{"formula": "Ga2GeTe", "sg": "I-42d", "xc": "DFT-r2SCAN", "volume [Å³/atom]": 27}